Simulation summary

- CaGeO3 perovskite (Pnma), oxygen interstitial (O_i): r2SCAN with HSE06 band edges (remark: further charges may be stable) charge-state transition level (+/0) referenced to the VBM 1.00 eV, donor ionization energy (+/0) 2.88 eV, charge-state transition level (0/2−) referenced to the VBM 3.75 eV, charge-state transition level (0/2−) under the CBM 0.14 eV
- GaP, hydrogen at an interstitial site (H_i): r²SCAN charge-state transition level (+/−) referenced to the VBM 1.02 eV
- Mg2P2Se6 (R-3), F on Se's site: r2SCAN+rVV10 with HSE06 band edges charge-state transition level (+/0) referenced to the VBM 0.55 eV, donor ionization energy (+/0) 2.46 eV, acceptor ionization energy (0/−) 0.90 eV, charge-state transition level (0/−) under the CBM 2.11 eV
- α-Si3N4 (P31c), vanadium on the silicon site, Wyck. 6c, x/a = 0.08, y/b = 0.51, z/c = 0: r2SCAN with HSE06 band edges charge-state transition level (+/0) referenced to the VBM 1.81 eV, donor ionization energy (+/0) 4.32 eV, acceptor ionization energy (0/−) 3.06 eV, charge-state transition level (0/−) under the CBM 3.08 eV, charge-state transition level (−/2−) referenced to the VBM 5.74 eV, charge-state transition level (−/2−) under the CBM 0.40 eV